With PBEsol, we obtain for rhombohedral RbLaS2 (space group R-3m) a calculated minimum direct band gap of 2.705 eV.

With PET-OMat-S+D3(BJ) (machine-learned potential), we obtain for monoclinic Mo3SSe4Te (space group Cm) an atomic volume of 20.2 Å³/atom.

With PET-OMAD-S (machine-learned potential), we obtain for CaHgBr2 (space group R-3m) an enthalpy of formation of -1.53 eV/atom.

Calculations on tetragonal Hg2GeSiSb4 (space group I-4) with r2SCAN yield a lowest zone-center optical phonon frequency (negative if imaginary) of 22.11 1/cm.